Simulation summary

| compound | symmetry | system | method | remark | Fe self-force constant (same in all directions) [eV/Å²] |
|---|---|---|---|---|---|
| 3C-SiC | F-43m | Si-site Fe, charge state q = 0 | HSE | from a small supercell, whose images affect the defect strongly | 24.5 |